## Sc3Pd2Ga in #123
PET-OMat-S (machine-learned potential) results
bulk modulus: 98 GPa

## L12 NbAl3
PBEsol+DMFT results
largest lasting moment of a d shell in the paramagnet: 0.131 μB
largest instantaneous moment of a d shell: 1.705 μB
mass enhancement of the quasiparticles: 1.070